amorphous SiO2 with 4.1 OH per nm², adsorbed product of the step O-H* + O-Sb(OEt)2* → (O)2Sb(OEt)* + EtOH (earlier: Sb(OEt)3 binds at O-H and loses OEt as EtOH), coverage 0.69 per nm² by r²SCAN on r²SCAN+rVV10 geometries (remark: one small patch, and a learned potential made the glass; the surface is metastable, as it has a lower form; the product may have lower forms) → adsorption-induced vacuum level shift ΔE<sub>vac</sub> (relative to the surface without adsorbate) -0.07 eV
AlN(0001), with three F for every four top Al atoms, O atom (bonded to C, and to Al of the surface) of intact adsorbed acetic acid, coverage 1.00 per nm² by r²SCAN ΔSCF on r²SCAN+rVV10 geometries (remark: its lab check passed, but had no case like this; the slab has an unscreened polarization field; the slab's own field lowers the top's lines by roughly 0.55 eV against the substrate's; a bond of the surface opens) → O 1s BE (vs. E<sub>vac</sub> of the adsorbate-free surface, one-point calibration to experiment) 540.11 eV
gaseous SnH2F2, name: difluorodihydridotin by G0W0@ωB97X-D3(BJ)//ωB97X-D3(BJ) (remark: not checked against measurements) → negative of the energy of occupied level 2 relative to vacuum, counted from the highest, degenerate levels grouped 14.0 eV, negative of the energy of occupied level 3 relative to vacuum, counted from the highest, degenerate levels grouped 14.4 eV, negative of the energy of occupied level 4 relative to vacuum, counted from the highest, degenerate levels grouped 15.2 eV, negative of the energy of occupied level 5 relative to vacuum, counted from the highest, degenerate levels grouped 15.2 eV, negative of the energy of occupied level 6 relative to vacuum, counted from the highest, degenerate levels grouped 15.4 eV, negative of the energy of occupied level 7 relative to vacuum, counted from the highest, degenerate levels grouped 18.6 eV
Mo (Im-3m), vanadium atoms randomly occupying molybdenum lattice sites, concentration of 6.0 per 100 host sites by DFT (PBEsol) → mass per unit volume 10.3 g/cm3, volumetric strain with respect to the ideal crystal with an equal number of sites (error bar of at least 0.5 percentage points) -1.0 %
V2AlC (P63/mmc), Zn on Al's site by optB86b-vdW on r²SCAN geometries (remark: not checked against measurements) → dissolution energy of Zn with elemental bulk Zn and Al as reference states 0.50 eV
gaseous Pt(CO)2(PMe3)⁺, doublet, cation of: dicarbonyl(trimethylphosphine)platinum by ωB97X-D3(BJ) → Hirshfeld charge of the platinum atom 0.20 e, Hirshfeld charge per carbonyl ligand 0.12 e, Hirshfeld group charge on the Me3P ligand 0.55 e, Hirshfeld spin on Pt 0.51, Hirshfeld spin population ρ<sub>s</sub> of each carbonyl 0.14, spin population on PMe₃ (Hirshfeld) 0.21
(111) surface of TiN with a full NH overlayer where the next nitrogen layer would lie, surface Ti atom (bonded to 3 N, and to F of the adsorbate; 0.7 Å above the adsorbate-free surface's top heavy atom) beside reacted NF3 (split into F2HN (with H from the slab, with no bond to the surface) and F (on Ti)), surface concentration Γ = 1.08 nm⁻² by r²SCAN ΔSCF on r²SCAN+rVV10 geometries (remark: its lab check passed, but had no case like this; an idealized termination; other products may be lower) → XPS chemical shift of Ti 2p3/2 from the substrate component 1.01 eV, initial-state part of BE(Ti 2p3/2) − BE(substrate Ti 2p3/2) 0.33 eV, relaxation contribution to the Ti 2p3/2 chemical shift with respect to the substrate peak 0.68 eV
adsorbate-free Si(100) with buckled Si-Si dimers in a p(2×2) arrangement, Mo atom (in ClMoO2; bonded to 2 O and Cl, and to Si of the surface) of reacted MoO2Cl2 (split into ClMoO2 (on Si) and Cl (on Si)), surface concentration Γ = 0.85 nm⁻² by r²SCAN ΔSCF on r²SCAN+rVV10 geometries (remark: not checked against measurements; other products may be lower; less sure, as electrons probably drifted into a level that the hole pulls down; about the mean of a spin-split line; less sure for a transition metal in a compound) → Mo 3d5/2 XPS chemical shift vs. Mo bonded to 2 O and 2 Cl in MoO<sub>2</sub>Cl<sub>2</sub> vapor -5.08 eV, Mo 3d5/2 XPS shift, final-state part (ref. Mo bonded to 2 O and 2 Cl in MoO<sub>2</sub>Cl<sub>2</sub> gas) -2.94 eV
copper substituted for ruthenium at the coincidence interface of RuAl(110) and oxygen-terminated alpha-quartz SiO<sub>2</sub>(0001), 1.26 nm² of interface per solute atom, surface cell ratio 10:6, relative rotation 0°, residual SiO<sub>2</sub> strain 1.1% / -1% by DFT (r2SCAN) (remark: not checked against measurements; an idealized interface, with no sites tried inside the SiO2; the partner has distorted; may not be fully relaxed; the host has moments that may be an artifact; the interface was relaxed in a higher electronic state) → E<sub>seg</sub>,min (from a substitutional site in bulk RuAl, negative if bound) -1.05 eV
CF3C(O)CC(CF3)O adsorbed on Al/Cu-terminated θ-CuAl2(101) by optB88-vdW//rev-vdW-DF2 (remark: the same calculation in rev-vdW-DF2 missed its lab check) → formation energy referenced to gas-phase H<sub>2</sub>O, CH<sub>4</sub>, HF and H<sub>2</sub> 7.66 eV
C-type Y<sub>2</sub>O<sub>3</sub>, silicon-on-yttrium substitution (Si<sub>Y</sub>), on Y bonded to 6 O at 2.28 Å on average, magnetization 1 μB per cell at charge 0 and 0 μB per cell at charge -1, not the lowest-energy form at charge 0 by DFT (r2SCAN) (remark: it has rearranged away from the named sites; one charge is never the lowest (negative U)) → ΔQ (0/-1) 2.37 amu^½ Å, largest atom displacement on changing charge state, 0/-1 0.15 Å
second intermediate in the aqueous cleavage of the Si-As bond of SiH2(OH)-AsH2 (a cluster model of arsenic-doped silicon) by water (helped by NH3), 3 further explicit waters, etchant at 1 mol/L, associative path; at this point: with the bond broken and a new group on the center by B3LYP-D4/C-PCM → interatomic distance r(Si-As) for the bond to the departing group 4.359 Å
bare Re(0001), etch step CH3F(g) → CH3 (on 3 Re) + F (on 3 Re) (CH3F breaking its C-F bond), 1.05 nm² cell by r²SCAN+rVV10 → zero-point energy contribution to the activation energy from the adsorbed state -0.14 eV, ZPVE correction to the saddle-point energy relative to isolated reactants -0.10 eV, zero-point energy change upon adsorption prior to reaction 0.04 eV, zero-point vibrational energy correction to the reaction energy, separated reactants to product -0.09 eV
a bilayer of GaSe-type In2SSe (S-In-In-Se from the bottom) in AbbA CaaC stacking, sites lettered from the bottom, anions in capitals by r²SCAN+rVV10 (remark: not checked against measurements) → relative energy with respect to AbbA BccB stacking 1.19 meV per unit cell, change in electrostatic potential from the bottom vacuum to the top vacuum 301.6 mV, electron transfer between the layers (positive when the upper layer gains electrons) 0.84 ×10¹² cm⁻²
amorphous gallium zinc oxide with an atomic Ga:Zn ratio of 1:2, O atom (bonded to 1 Ga and 2 Zn; 3.83 Å from the defect) at an O vacancy with one H 3.8 Å away (charge -1; as H on metal; the missing O was bonded to 2 Ga and 1 Zn; the metals nearest to the vacant site are Zn at 1.7 Å, Ga at 1.8 Å, Zn at 2.1 Å, Zn at 2.4 Å and Zn at 2.8 Å) by DFT (r2SCAN) (remark: not checked against measurements; a learned potential made the glass; metals trap two of the electrons, and in HSE06 such forms are almost never as stable as charge +1; without the cell's charged background, about 0.2 eV higher per unit of positive charge; with the core hole its sign may differ) → initial-state O 1s core-level shift (CLS) from the mean O binding energy in the defect-free film -0.28 eV, initial-state ΔBE(O 1s) vs. the same atom without the defect 0.01 eV
monoclinic HfO<sub>2</sub>(001) slab confined between the (001) faces of two TaN electrodes, Ta atom (bonded to 5 N at 2.08 to 2.75 Å and 1 Cl at 2.48 Å; bonded to the added Cl; in the electrode's outer plane) at Cl on O's site (2.2 Å into the monoclinic HfO2(001) from the electrode's outer plane) in a stack by r²SCAN ΔSCF (remark: atoms' shifts narrowly missed their lab check; one small model of the interface; the stack has a lower, rebuilt form) → ΔBE (Ta 4f, Fermi-referenced solid minus vacuum-referenced TaF<sub>5</sub> gas) -11.69 eV, Ta 4f XPS chemical shift from the mean line of the electrode interior in the defect-free stack 0.25 eV
TaSi<sub>2</sub> (P6<sub>2</sub>22), yttrium-on-silicon substitution (Y<sub>Si</sub>) by DFT (r2SCAN) → Bader charge on Y 1.32 e, atomic magnetic moment of yttrium 0 μB, Ω<sub>rel</sub> 16.9 Å^3, closest Y-Si contact 2.72 Å, closest Y-Ta contact 2.79 Å
amorphous In-Ga-Zn-O (In:Ga:Zn = 3:2:1), O atom (bonded to 2 In and 2 Ga; 3.76 Å from the defect) at interstitial H (charge +1; as a hydroxyl; nearest metals In at 2.5 Å, Zn at 2.5 Å, Zn at 2.8 Å, In at 2.9 Å and In at 3.0 Å) by HSE06 on r²SCAN geometries (remark: such values missed their lab check; a learned potential made the glass) → C_Q (e²qQ/h) of ¹⁷O 2.89 MHz
elementary step Al(C<sub>2</sub>H<sub>5</sub>)<sub>3</sub>I* → Al(C<sub>2</sub>H<sub>5</sub>)<sub>2</sub>I* + C<sub>2</sub>H<sub>5</sub>* over Al/Cu-terminated η2-CuAl(001) with lattice axes ordered b < c < a by optB88-vdW//rev-vdW-DF2 (remark: this method puts whole depositions too far uphill) → Δ<sub>r</sub>E for separately adsorbed species -0.76 eV
amorphous gallium zinc oxide with an atomic Ga:Zn ratio of 1:5, Zn atom (bonded to 4 O; 3.44 Å from the defect) at an O vacancy holding two H (charge +2; as one H on metal and a hydroxyl; the missing O was bonded to 1 Ga and 3 Zn; nearest metals Ga at 1.7 Å, Zn at 2.1 Å, Zn at 2.1 Å, Zn at 2.3 Å and Zn at 3.4 Å) by DFT (r2SCAN) (remark: not checked against measurements; a learned potential made the glass; without the cell's charged background, about 0.2 eV higher per unit of positive charge; with the core hole its sign may differ) → initial-state Zn 1s core-level shift (CLS) from the mean Zn binding energy in the defect-free film -0.12 eV, initial-state ΔBE(Zn 1s) vs. the same atom without the defect 0.28 eV
Mo<sub>3</sub>Al (Pm-3n), Cr<sub>3</sub>Si-type crystal, [100] tensile test, cell otherwise free to relax by DFT (r2SCAN) → true tensile stress at 15% strain 36.1 GPa, true tensile stress at 17.5% strain 38.3 GPa
glassy Ga<sub>2</sub>O<sub>3</sub>, O atom (neighbours Ga at 1.83 Å (which has 4 O), Ga at 1.85 Å (5 O), Ga at 1.89 Å (5 O)), defect-free, melt-quenched sample 7, broadened by 1 eV, energy scale aligned to the experimental peak of ZnO by r²SCAN with a full core hole (remark: such values missed their lab check; a learned potential made the glass) → oxygen K-edge XAS onset (0.25 Mb cross-section threshold) 533.04 eV, centre of gravity of the oxygen K-edge X-ray absorption spectrum over 528–548 eV 539.58 eV, X-ray absorption peak energy E<sub>p</sub> (O K edge, 1st of 3 peaks) 534.4 eV, O K-edge XAS peak position (peak 2 of 3) 537.0 eV, O K-edge absorption peak energy (3rd of 3 peaks) 547.0 eV
Pd monovacancy on the Si termination of MnP-type PdSi(100), ideal bulk termination by RPBE (remark: not checked against measurements; its lowest form is Si vacancy plus Si on Pd's site; another, rearranged cut of this plane is lower; this ideal face wouldn't be stable in equilibrium) → effective formation energy with chemical potentials set by the stoichiometric bulk crystal at 300 °C -0.65 eV
the gas-phase reaction In(OAc)3 → In(OAc)2 + OAc by a collision-limit estimate on ωB97M(2)//PBE0-D3(BJ) (remark: not checked against measurements) → log10 k<sub>∞</sub> (s⁻¹), upper bound, 200 °C -24.9, log10 k<sub>∞</sub> (s⁻¹), upper bound, 300 °C -17.0, log10 k<sub>∞</sub> (s⁻¹), upper bound, 400 °C -11.4